| crystal | functional | remark | hopping diffusion barrier in the easiest direction [eV] |
|---|---|---|---|
| N adatom on W(100) | RPBE | the same calculation in r2SCAN+rVV10 missed its lab check on barriers; probably depends on the cell's size | 0.530 |
| a single C adatom on Ir(110) | RPBE | the same calculation in r2SCAN+rVV10 missed its lab check on barriers | 0.899 |